First-principles data

Mg on In's site in ZnInGaO4 [R3m] (ordered model, charge +1, no free-carrier scattering, 1e20 defects/cm³, 300 K, relaxation-time approximation) was studied in r2SCAN + T-matrix and Boltzmann transport (remark: this method missed its lab check on dopants that give free carriers; the defect's scattering is probably a little low; the real, disordered material conducts heat much less well), where its 50% accumulation frequency of the lattice thermal conductivity equals 1.3 THz and its MFP below which phonons contribute 50% of the lattice thermal conductivity equals 230 nm.
The band of the O-H stretch of weakly hydrogen-bonded OH bonded to Si (one mode per cell) at the reacting site before the step O-H* + Hf(MeCp)2Me(OMe) → O-Hf(MeCp)2(OMe)* + CH4 on Q³ α-cristobalite SiO$_2$(101) surface (4.9 SiOH nm⁻²) (1.6 nm² surface cell) was studied in r2SCAN+rVV10 (remark: such values missed their lab check in r2SCAN+rVV10), where its harmonic normal-mode frequency equals 3697 cm-1 and its harmonic band position after H → D exchange equals 2693 cm-1.